First-principles data

crystal, space group, case, method, result
Zn2Au10Sr, "P-1, triclinic", "neutral Au interstitial (Au_i), supercell of 26 atoms", HSE12s, N(E) within ~0.4 eV of E_F 0.238 states/eV per atom
Ge4SSe2Te, "Pm, monoclinic", "freestanding sheet, 1-layer slab", r2SCAN+rVV10+SOC, electron affinity (EA) 3.31 eV
SnGe6Si, Pm, "P substituting for Si, 16.7% P", r²SCAN, unit-cell edge length a 7.079 angstrom; lattice parameter b 4.081 angstrom; cell length c 7.059 angstrom; mean dopant–neighbour distance over the 4 closest atoms 2.456 angstrom; change in cell volume per atom 0.512 %
ZnPd3Sr2Si4, "C222, orthorhombic", "Ga replacing Si (Ga_Si) (site 3 of 3), 1 out of 12", r²SCAN, substitution energy -0.02 eV